Q: What does vdW-DF3-opt1 give for TaTi2 (space group P63/mmc)?
A: The DOS near EF (about ±0.4 eV) is 1.655 states/eV per atom.

Q: What does vdW-DF-cx give for Co2Ge3La2PbSi2 (space group Ima2, no. 46)?
A: The DOS near EF (about ±0.4 eV) is 0.394 states/eV per atom.

Task: estimate the PBEsol result for hafnium tin selenide (Hf3SnSe8) (space group R-3m, no. 166).
Answer: DOS near EF (about ±0.4 eV) 0.214 states/eV per atom

Task: estimate the PBEsol result for intermetallic Mn2FeIn3 (space group P4/mmm, no. 123).
Answer: DOS near EF (about ±0.4 eV) 0.839 states/eV per atom, spin polarization around the Fermi energy -30.44 % and largest on-site spin moment 2.939 μB

Q: What does r2SCAN give for intermetallic FeNi9Zn2 (space group P4/mmm, no. 123) (under biaxial strain of -1% in the (001) plane)?
A: The DOS near EF (about ±0.4 eV) is 0.731 states/eV per atom, the spin polarization around the Fermi energy is -49.71 % and the largest on-site spin moment is 3.073 μB.

Task: estimate the HSE06 result for intermetallic Ti2NbCu12 (space group I4/m, no. 87) (under an applied pressure of 10 GPa).
Answer: DOS near EF (about ±0.4 eV) 0.425 states/eV per atom

Task: estimate the r2SCAN result for intermetallic MnAu5 (space group Pmmn, no. 59) (under biaxial strain of -1.2% in the (100) plane).
Answer: DOS near EF (about ±0.4 eV) 0.306 states/eV per atom, spin polarization around the Fermi energy -24.32 % and largest on-site spin moment 4.239 μB

Task: estimate the MGGAC result for C3GeSi7Sn (space group Cm, no. 8) (under biaxial strain of -4.5% in the (001) plane).
Answer: DOS near EF (about ±0.4 eV) 0.141 states/eV per atom

Task: estimate the PBEsol result for Sr3Li2Zn2As4 (space group P-3m1).
Answer: DOS near EF (about ±0.4 eV) 0.043 states/eV per atom

Q: What does optPBE-vdW give for Sr2ZrBiO6 (space group P21/c)?
A: The DOS near EF (about ±0.4 eV) is 0.210 states/eV per atom.

Task: estimate the rVV10 result for tantalum nickel telluride (TaNiTe5) (space group Cmcm, no. 63) (remark: doubtful).
Answer: DOS near EF (about ±0.4 eV) 0.370 states/eV per atom

Task: estimate the r2SCAN+rVV10 result for V2SSe3 (space group Pmn21).
Answer: DOS near EF (about ±0.4 eV) 0.495 states/eV per atom, spin polarization around the Fermi energy 74.12 % and largest on-site spin moment 1.311 μB

Q: What does LDA give for Cr2Cu2SbS6 (space group C2/m) (spins up-up-down)?
A: The DOS near EF (about ±0.4 eV) is 0.219 states/eV per atom, the spin polarization around the Fermi energy is 5.08 %, the largest on-site spin moment is 2.608 μB and the relative energy (ferromagnetic start = 0) is 119.9 meV per Cr atom.

Task: estimate the HSE06 result for PdNi4Cu4In3 (space group P3m1).
Answer: DOS near EF (about ±0.4 eV) 0.343 states/eV per atom

Task: estimate the mBEEF result for AlCo2CuGaTi (space group Pmm2, no. 25) (Pmm2-type order, 0% pairs of dissimilar atoms).
Answer: DOS near EF (about ±0.4 eV) 0.565 states/eV per atom

Task: estimate the HISS result for TaNbSi2P2 (space group Pm) (on the lattice of TaNbAs2P2) (remark: doubtful: a control may not isolate what it is meant to, or may not be quite as described).
Answer: DOS near EF (about ±0.4 eV) 0.335 states/eV per atom

Task: estimate the optB88-vdW result for SrY2S3 (space group P-3m1) (P3m1 order with 33% unlike pairs) (remark: doubtful: a label or description may not fit the structure that was computed).
Answer: DOS near EF (about ±0.4 eV) 0.364 states/eV per atom

Q: What does HSEsol give for intermetallic RhNiPt2Al4 (space group Imm2, no. 44)?
A: The DOS near EF (about ±0.4 eV) is 0.314 states/eV per atom.

Task: estimate the HSE06 result for intermetallic W6CoPtNi4 (space group Amm2, no. 38).
Answer: DOS near EF (about ±0.4 eV) 0.516 states/eV per atom

Task: estimate the OFR2 result for intermetallic NiAg8In5 (space group Amm2, no. 38) (under an applied pressure of 20 GPa).
Answer: DOS near EF (about ±0.4 eV) 0.301 states/eV per atom

Q: What does HSEsol give for intermetallic TiNiAl6 (space group C2, no. 5) (ε_[100] = -0.8%, uniaxial)?
A: The DOS near EF (about ±0.4 eV) is 0.287 states/eV per atom, the strain energy is 0.469 meV per atom and the uniaxial stress (+ tensile, − compressive) is -1.351 GPa.

Q: What does LDA give for FeZn13 (space group C2/m) (+2.4% biaxial strain in the (001) plane, other dimensions held)?
A: The DOS near EF (about ±0.4 eV) is 0.299 states/eV per atom.

Q: What does LDA give for neptunium trihydride (NpH3) (space group P-3m1, no. 164)?
A: The DOS near EF (about ±0.4 eV) is 1.240 states/eV per atom.

Q: What does HSE06 give for hafnium titanium rhodium silicide (Hf3TiRh4Si4) (space group P-1, no. 2)?
A: The DOS near EF (about ±0.4 eV) is 0.491 states/eV per atom.

Task: estimate the BEEF-vdW result for cobalt gold copper nitride (Co2AuCuN) (space group P4/mmm, no. 123) (remark: not the ground state).
Answer: DOS near EF (about ±0.4 eV) 1.196 states/eV per atom and largest on-site spin moment 0.896 μB

Task: estimate the r2SCAN result for RhCo2Ni8 (space group C2/m) (-2.4% biaxial strain in the (010) plane).
Answer: DOS near EF (about ±0.4 eV) 1.026 states/eV per atom, spin polarization around the Fermi energy -70.56 % and largest on-site spin moment 1.939 μB

Task: estimate the MVS result for titanium cobalt rhodium silicide (TiCoRhSi) (space group Cmmm, no. 65) (under an applied pressure of 10 GPa).
Answer: DOS near EF (about ±0.4 eV) 0.616 states/eV per atom

Task: estimate the optPBE-vdW result for ClFeO2 (space group C2/m, no. 12).
Answer: DOS near EF (about ±0.4 eV) 0.593 states/eV per atom, spin polarization around the Fermi energy -7.44 % and largest on-site spin moment 3.447 μB

Q: What does PBEsol give for intermetallic TaRuW2Mo2 (space group I4/mmm, no. 139)?
A: The DOS near EF (about ±0.4 eV) is 0.970 states/eV per atom.

Task: estimate the PBEsol result for CP2S3Y6 (space group C2/m, no. 12).
Answer: DOS near EF (about ±0.4 eV) 0.248 states/eV per atom

Task: estimate the MN15-L result for intermetallic Nb4CoPtAl6 (space group P-3m1, no. 164).
Answer: DOS near EF (about ±0.4 eV) 0.553 states/eV per atom

Q: What does LDA give for intermetallic Y3ZnGa2 (space group I4/mmm, no. 139) (I4/mmm-type order, 67% pairs of dissimilar atoms)?
A: The DOS near EF (about ±0.4 eV) is 0.596 states/eV per atom.